Q: What does DFT-r2SCAN give for WSiC₂ in Cm, #8 (+0.5% uniaxial strain along [100]) (remark: doubtful: the average over energy may be far from the value at the Fermi level itself, and can even change the other way)?
A: The mean density of states in a window of roughly ±0.4 eV centred on EF is 0.319 states/eV per atom.

Task: estimate the PBE+D3 result for Sb₂Se₃ (antimony selenide) in Pnma, #62 (-1.5% uniaxial strain along [010]).
Answer: total energy per atom referenced to zero strain 1.316 meV/atom and uniaxial stress σ (positive in tension) -0.998 GPa

Q: What does PET-OMat-S (machine-learned potential) give for CoCu₃ in Cmmm, #65 (remark: without LO-TO splitting)?
A: The maximum zone-center phonon frequency (no LO-TO splitting) is 265 cm⁻¹.

Q: What does PBE+D3 give for GeSSe in P3m1, #156 (+1% uniaxial strain along [1-100], other dimensions held)?
A: The lowest zone-center optical phonon frequency (negative if imaginary) is 145.1 cm⁻¹.

Q: What does DFT-r2SCAN give for CuPt-ordered GaAlAs2 in R3m (-0.75% uniaxial strain along [0001])?
A: The lowest zone-center optical phonon frequency (negative if imaginary) is 66.23 cm⁻¹.

Q: What does SevenNet-0+D3(BJ) (machine-learned potential) give for CdInAlO4 in R3m?
A: The C44 is 18.80 GPa, the polycrystalline Poisson's ratio ν (Hill average) is 0.404, the polycrystalline longitudinal sound velocity is 5.697 km s⁻¹, the speed of sound (shear waves, polycrystal) is 2.287 km s⁻¹ and the ΘD (elastic) is 332.4 K.

Task: estimate the vdW-DF2 result for B1 lanthanum antimonide (+2% biaxial strain in the (001) plane) (remark: without LO-TO splitting).
Answer: maximum zone-center phonon frequency (no LO-TO splitting) 102 cm⁻¹

Q: What does mBJ give for GaAlN₂O₈ in C2, #5?
A: The conduction-band effective mass is 0.80 m₀.